Computed values

formula  space group  case  theory  remark  result  expt.
monoclinic ordered Ge0.5Si1.5HBr  Pm, #6  -  HSE06 hybrid DFT  -  computed band gap 2.3 eV  -
cubic Mg12As3N5  Ia-3d, #230  -  r²SCAN+rVV10  -  E_form -0.8 eV per atom  -
orthorhombic Sr2ZrSnSi2O10  Pna21, #33  -  HSE06 hybrid DFT  without LO-TO splitting  highest Γ-point phonon frequency 1059 1/cm  -
Fe5Al2Ge  P4/nmm  -  r2SCAN meta-GGA  -  maximum local moment m_max 2.79 μB; saturation magnetisation μ_0M_s 1.37 T; magnitude of the spin polarisation of the Fermi-level density of states 55 %; magnetic energy difference ΔE = E_other − E_FM (lowest-energy other order) 6 meV per magnetic atom  -
Sr2HfSe4  Pbam  (201) surface  r²SCAN+rVV10  -  γ_surf 0.5 J/m^2  -
c-BAs  -  (311) surface plane  r²SCAN+rVV10  may be polar  γ_surf 2.1 J/m^2  -
tetragonal LiNi4Co4Ga3O16  P-4m2, #115  (001) surface plane, slab: large  r2SCAN meta-GGA  -  r²SCAN adsorption energy of OH 0.54 eV; r²SCAN adsorption energy of OOH 3.26 eV; ΔE_ad(OH) − ΔE_ad(OOH) from DFT with r²SCAN -2.72 eV  -
cubic Ta7C8  Fm-3m, #225  (100) surface plane  r2SCAN meta-GGA  -  γ_surf 1.6 J/m^2  -
hexagonal CoGe  P-62m, #189  -  r2SCAN meta-GGA  -  mass density 8.09 g cm⁻³; E_compound − E_competing phases 31 meV atom⁻¹; E_coh 4.38 eV per atom; density of states at the Fermi energy 0.27 per eV per atom  CoGe (Ni3Sn4 type, C2/m): density = 8.24 g/cm³ (pycnometric)
cubic NbOsSb  F-43m, #216  -  r2SCAN meta-GGA  -  shear modulus 80 GPa; Young's modulus 210 GPa  -
hexagonal Ca12RhCu11As12  P-62m, #189  (10-12) surface plane  r2SCAN meta-GGA  -  WF 3.8 eV  -
orthorhombic ordered In1.5Al0.5O3  Pnma, #62  -  HSE06 hybrid DFT  -  computed band gap 2.9 eV  -
orthorhombic BaNi2P4  Fddd, #70  (111) surface plane, ISPIN = 1  r2SCAN meta-GGA  -  γ_surf 0.8 J/m^2  -
spinel ZnGa2O4  -  (110) surface plane  r2SCAN meta-GGA  -  γ_surf 1.6 J/m^2  -
rhombohedral Ti4Au4C3  R-3m, #166  (0001) surface plane, slab: large  r2SCAN meta-GGA  -  meta-GGA (r2SCAN) adsorption energy for *F 0.75 eV  -
TiSn4O6  P-421c  -  r2SCAN meta-GGA  -  shear modulus 17 GPa; Young's modulus 44 GPa  -
trigonal Li2CdTe2  P3m1, #156  -  G0W0 with spin-orbit coupling  -  computed band gap 2.2 eV  -
trigonal Ca4Nb2O9  P-3c1, #165  ISPIN = 1  r2SCAN meta-GGA  -  computed min. direct gap 4.41 eV  -
Ba5Ti4O11(O2)2  C2/m  -  a learned potential, on slabs that it relaxed and DFT didn't  -  weighted surface energy ⟨γ⟩ from the Wulff construction (slabs optimised with an ML potential, not with DFT) 0.78 J/m^2; percentage area of the dominant form in the equilibrium habit, from slabs optimised with a machine-learned interatomic potential and not DFT 54 %; flatness of the Wulff polyhedron based on surface slabs relaxed only with a machine-learned force field 2.09; elongation of the equilibrium crystal shape from slabs relaxed with a machine-learned potential rather than DFT 1.06; sphericity Ψ of the Wulff construction from slabs optimized with a machine-learned interatomic potential and not with DFT 0.80  -
tetragonal MgTi2ON2  P4/nmm, #129  -  r2SCAN meta-GGA  -  shear modulus 173 GPa; Young's modulus 417 GPa  -
B2 CsI  -  -  r²SCAN+rVV10  -  mass density 4.62 g cm⁻³; E_compound − E_competing phases -305 meV atom⁻¹; E_coh 2.92 eV per atom  density = 4.51 g/cm³ (CsCl type), cohesive energy = 2.67 eV per atom (bcc)
Mg3BeS4  I-42m  -  HSE06 hybrid DFT  -  E_form -1.4 eV per atom  -
tetragonal ordered MgSe0.5S0.5  P-4m2, #115  -  r2SCAN meta-GGA  -  shear modulus 19 GPa; Young's modulus 52 GPa  -
monoclinic Ni(HNO3)(NO3)2  Pc, #7  -  r²SCAN+U+rVV10  -  exfoliation energy 9.8 meV Å⁻²; exfoliation energy excluding the vdW contribution 0.90 meV Å⁻²  -